Computed values

HSE06 hybrid DFT predicts that polar Pca2₁ Hf₀.₅Zr₀.₅O₂ containing Lu on 12.5% of cation sites together with compensating O-site vacancies on 3.12% of O sites (at zero stress, single quasirandom Hf₁₄Zr₁₄Lu₄O₆₂ supercell without domain walls, tensor axes: 1 long axis, 3 along P (P = 0 in fluorite)) (remark: not checked against measurements) has a d31 of 1.5 pm/V, a d32 of -2.9 pm/V, a d15 of 3.1 pm/V and a d24 of 8.9 pm/V.